Formula & Functional & Remark & Hole barrier [eV] \\
\hline
amorphous Al$_2$O$_3$/crystalline IrNb interface, with 2 interfacial O atoms per nm² & r2SCAN with HSE06 band edges & a learned potential made the glass; doubtful & 3.989 \\
hexagonal YSi$_2$(10$\bar{1}$0)/cubic Bi$_4$Si$_3$O$_{12}$(110) & r2SCAN+rVV10 with HSE06 band edges & this method failed a lab check: a barrier's change between two metals on one substrate & 2.88 \\